First-principles data

1. Si(100)-(2×1), with one H on each dimer atom, etch step (*Si)2(*SiH)CH + HCl(g) → (*Si)2CH2 + *SiHCl (HCl breaking the C-Si dimer bond; C in place of the reacting Si atom), 1.18 nm² cell: transition-state theory on r²SCAN+rVV10 (remark: this method missed its lab check on barriers) common logarithm of the rate in s⁻¹ per empty site for crossing the barrier from the gas at 1 Torr and 25 °C -21.1, common logarithm of the rate in s⁻¹ per empty site for crossing the barrier from the gas at 1 Torr and 250 °C -10.7, common logarithm of the rate in s⁻¹ per empty site for crossing the barrier from the gas at 1 Torr and 600 °C -5.0, log10 k (k in s⁻¹, reaction from the adsorbed state, 25 °C) -15.5, log10 k (k in s⁻¹, reaction from the adsorbed state, 250 °C) -3.6
2. (101) surface of α-cristobalite SiO₂ with a single-silanol density of 4.9 nm⁻², etch step (*CH2)(*O)2SiF + HF(g) → (*CH2)(*O)SiF2 + *OH (HF breaking the Si-O back bond; CH2 in place of one of the site's O neighbours), cell area 1.63 nm²: transition-state theory on HSE06-D3(BJ)//r²SCAN+rVV10 (remark: r2SCAN+rVV10 missed its lab check on barriers) common logarithm of the rate in s⁻¹ per empty site for crossing the barrier from the gas at 1 Torr and 250 °C -7.6, common logarithm of the rate in s⁻¹ per empty site for crossing the barrier from the gas at 1 Torr and 600 °C -3.5, log10 k (k in s⁻¹, reaction from the adsorbed state, 25 °C) -15.8, log10 k (k in s⁻¹, reaction from the adsorbed state, 250 °C) -3.6, log10 k (k in s⁻¹, reaction from the adsorbed state, 600 °C) 2.9